Simulation summary

compound, space group, case, method, result
Pt3Ni4Ge3Si, P3m1, -0.8% biaxial strain in the (0001) plane, MACE-MPA-0 (machine-learned potential), "energy relative to the unstrained cell 0.598 meV/atom; mean in-plane stress, positive in tension -0.837 GPa"
InGaScAlO6, Cm, "+1.5% biaxial strain in the (001) plane, other dimensions held", PBE, "energy relative to the unstrained cell 5.179 meV/atom; mean in-plane stress, positive in tension 4.772 GPa"
CoNiTe2, "P-3m1, #164", -1% uniaxial deformation along [0001], PBE, lattice constant a 3.984 Å; lattice constant c 5.236 Å; density 8.601 g/cm³; mean distance to the nearest neighbour 2.618 Å; mean transverse strain 0.297 %
TaNbC, "P-3m1, #164", (11-20) in-plane biaxial strain of +0.75%, HSE06, calculated band gap 0.00 eV